First-principles data

According to MACE-MPA-0 (machine-learned potential), Mg2Ni4AsP3 (space group Amm2) (remark: without LO-TO splitting) has a highest phonon wavenumber at q = 0 (without LO–TO splitting) of 447 cm⁻¹.
According to r²SCAN, Na2HOCl (space group P21/m) (remark: without LO-TO splitting) has a highest phonon wavenumber at q = 0 (without LO–TO splitting) of 3784 cm⁻¹.